When interstitial O diffusion in AlSc in Pm3̄m, No. 221 (under 1 bar each of H2O and H2, as if the solution stayed dilute and no compound formed) is calculated with PBEsol + harmonic transition-state theory on rescaled r²SCAN geometries and vibrations (remark: not checked against measurements; beyond the dilute limit, so only a formal value), the log₁₀ of the permeability Φ (atoms m⁻¹ s⁻¹) at 100 °C is 22.4, the log₁₀ of the permeability Φ (atoms m⁻¹ s⁻¹) at 400 °C is 21.6 and the log₁₀ of the permeability Φ (atoms m⁻¹ s⁻¹) at 800 °C is 21.4. We ran PBE0-D3(BJ)//ωB97X-D3(BJ) on the gas-phase reaction CH3C(O)OH + SiF(OSiH3)3 → HF + Si(OSiH3)3(OC(O)(CH3)) (second reactant: a molecular model of a fluoride; surface modeled: silica) (remark: not checked against measurements) and found that its ΔH_rxn at 298 K is 38.5 kJ mol⁻¹.